Computed values

otherwise H-covered Si(110), reaction Si3H8(g) → SiH(SiH3)2* + H* (dissociative adsorption) at two top atoms that surface each other across a trough (bare Si and bare Si), 1.25 nm² cell | r2SCAN+rVV10 (remark: the saddle may be that of another motion) | Si-Si distance at the transition state (a bond that the reaction forms) 3.48 Å | H-Si distance at the transition state (a bond that the reaction forms) 1.71 Å | Si-H distance at the transition state (a bond that the reaction breaks) 1.63 Å | lower bound on the transition state's imaginary frequency 49 cm-1